Simulation summary

r2SCAN run on Cu (Fm-3m), Al-P pair (Al on Cu's site and P on Cu's site), 108-site supercell, 2.71 Å apart, on lattice sites 2.53 Å apart, sharing 4 host neighbours finished: minimum P-Cu distance = 2.43 angstrom, distance of the phosphorus atom from its nominal lattice position = 0.12 angstrom